Computed values

PtTiSi (P6̄2m) / DFT (PBEsol) / bulk modulus B 205 GPa